Computed values

r2SCAN+rVV10 predicts that silicon aluminum calcium oxide glass (Al/(Si+Al+Ca) = 0.28, Ca/(Si+Al+Ca) = 0.06) (remark: a learned potential made the glass) has a density of 2.371 g/cm³, a Young's modulus of 71.3 GPa, a mean coordination of the cations of 4.14, a mean bond length of 1.728 Å and a formation energy of -3.03 eV/atom. r2SCAN+rVV10 gives silicon aluminum boron oxide glass (Al/(Si+Al+B) = 0.23, B/(Si+Al+B) = 0.14) (remark: a learned potential made the glass) a density of 2.326 g/cm³, a Young's modulus of 71.9 GPa, a mean coordination of the cations of 3.91, a mean bond length of 1.627 Å and a formation energy of -2.93 eV/atom. r2SCAN+rVV10 predicts that amorphous Hf53Ta36Al11 oxide (remark: a learned potential made the glass) has a density of 8.188 g/cm³, a Young's modulus of 114 GPa, a mean coordination of the cations of 5.92, a mean bond length of 2.037 Å and a formation energy of -3.38 eV/atom. r2SCAN+rVV10 predicts that SiYCaON glass (23.2 at.% Si, 15.2 at.% Y, 3.8 at.% Ca, 27.1 at.% O and 30.6 at.% N) (remark: a learned potential made the glass) has a density of 3.842 g/cm³, a Young's modulus of 130 GPa, a mean coordination of the cations of 5.03, a mean bond length of 2.090 Å and a formation energy of -2.31 eV/atom.